Computed values

* aminated m-HfO$_2$(001) (3.8 μ-NH$_2$ and 3.8 μ-OH per nm²), MoCl5 adsorbed, 1.06 nm² cell: transition-state theory on HSE06-D3(BJ)//r2SCAN+rVV10 (remark: not checked against measurements; the adsorbed molecule has a nearly broken bond; the slab has a lower form) Arrhenius activation energy of molecular desorption (250 °C) 2.07 eV, log10 of the rate constant of molecular desorption in s⁻¹ (150 °C) -6.1, log10 of the rate constant of molecular desorption in s⁻¹ (250 °C) -1.3, log10 of the rate constant of molecular desorption in s⁻¹ (350 °C) 1.9, log10 of the rate constant of molecular desorption in s⁻¹ (450 °C) 4.1